We ran HSE06 on a C–Ge defect pair (C<sub>O</sub>–Ge<sub>Al</sub>) in α-alumina [R-3c] (charge 0, spin 1/2, about C1 symmetry, nucleus: O with 1 Ge at 1.89 Å and 3 Al at 1.89 to 1.97 Å, 2.92 Å from the atom with the most spin) and found that its ¹⁷O principal hyperfine coupling constant (smallest in magnitude) is -6.25 MHz, its intermediate-magnitude principal value of the ¹⁷O hyperfine tensor is -6.33 MHz, its ¹⁷O A-tensor eigenvalue of largest magnitude is -15.0 MHz and its core-polarization contribution to the ¹⁷O isotropic hyperfine coupling constant is 2.08 MHz.